Simulation summary

RbZr5N6 [P-3m1] was studied in r2SCAN, where its resistivity at 300 K of a square wire 8 nm wide in r2SCAN equals 55.0 μΩ cm.

Within r2SCAN, Re$_{2}$Mo$_{3}$Si$_{3}$ [I4/m] is found to have a shear modulus of 109 GPa and a Young's modulus of 289 GPa.

Within r2SCAN, HfAl$_{2}$Mn$_{2}$ON$_{4}$ [R-3m] is found to have a bulk modulus of 190 GPa.

Within r2SCAN+rVV10, Pt3HfS8 [P-3m1] is found to have a density of 7.05 g/cm³, an energy above competing phases of 72 meV/atom and a cohesive energy of 4.85 eV/atom.